When the nitrogen-on-oxygen substitutional defect in InGaZnO4 (amorphous) (O site, original bond lengths 1.89 Å (Ga), 2.07 Å (Zn), 2.13 Å (In), 2.15 Å (Zn)) is calculated with DD-PBE0 (remark: a learned potential made the glass; not checked against measurements, and a related check on crystals missed; a single hole may be bound too weakly; one site in one model), the transition level below conduction band (+1/0) is 1.07 eV, the transition level below conduction band (0/-1) is 1.01 eV, the transition level above valence band (+1/0) is 2.36 eV and the transition level above valence band (0/-1) is 2.42 eV.

We ran HISS on interstitial oxygen in amorphous indium zinc oxide (In:Zn = 2:1) (at a site where it rests at charge 0 as a peroxide ion, with O bonded to In at 2.18 Å, In at 2.28 Å, In at 2.38 Å, In at 2.59 Å, and O bonded to In at 2.23 Å, In at 2.33 Å, In at 2.49 Å) (remark: a learned potential made the glass; not checked against measurements, and a related check on crystals missed; one site in one model) and found that its transition level below conduction band (0/-2) is 1.08 eV and its transition level above valence band (0/-2) is 1.69 eV.